DFT results

DFT-r2SCAN gives D022-MgAl3 (space group I4/mmm) a density of states within about 0.2 eV of the Fermi level of 0.357 states/eV per atom and a mean Fermi velocity of 12.81 10⁵ m/s.

DFT-PBEsol gives CaAu4ZnIn (space group I-4m2) a density of states within about 0.2 eV of the Fermi level of 0.368 states/eV per atom, a shear modulus (Hill average) of 23.62 GPa, a Young's modulus (Hill average) of 65.95 GPa, an elastic constant C11 of 140.0 GPa, an elastic constant C12 of 104.6 GPa and an elastic constant C13 of 71.63 GPa.

r2SCAN+SOC gives MnPt3Ga2 (space group No. 164) (remark: not the ground state) a density of states within about 0.2 eV of the Fermi level of 0.364 states/eV per atom, a largest spin moment on one atom of 4.094 μB and a largest orbital moment on one atom, in size of 0.015 μB.

DFT-PBEsol gives Sr2TiAlO6 (space group No. 225) a density of states within about 0.2 eV of the Fermi level of 0.433 states/eV per atom, a shear modulus (Hill average) of 104.7 GPa, a Young's modulus (Hill average) of 261.3 GPa, an elastic constant C11 of 308.2 GPa, an elastic constant C12 of 105.5 GPa and an elastic constant C44 of 107.0 GPa.

DFT-HSE06 predicts that Zr3C2 (space group P-3m1) (-1.5% biaxial strain in the (11-20) plane) has a density of states within about 0.2 eV of the Fermi level of 0.419 states/eV per atom, an energy relative to the unstrained cell of 7.203 meV/atom and a mean in-plane stress, positive in tension of -5.017 GPa.

WC gives A15 Ti3Pd (remark: doubtful: the average over energy may be far from the value at the Fermi level itself, and can even change the other way) a density of states within about 0.2 eV of the Fermi level of 1.322 states/eV per atom.

DFT (LDA) predicts that CuAsTe (space group No. 31) has a density of states within about 0.2 eV of the Fermi level of 0.419 states/eV per atom.

DFT-PBEsol gives HfNb5Pd2 (space group No. 71) ((100)-plane biaxial strain: +2%) a density of states within about 0.2 eV of the Fermi level of 1.058 states/eV per atom, an energy relative to the unstrained cell of 5.121 meV/atom and a mean in-plane stress, positive in tension of 2.591 GPa.